DFT results

formula	method	remark	H_TS − ΣH(separated reactants) at 298 K, one step [kJ/mol]
gas-phase reaction SiH2Me2 + HF → SiHMe2F + H2	CCSD(T)//PBE0-D3(BJ)	not checked against measurements; the barrier from the reactants' complex may be much higher	126.1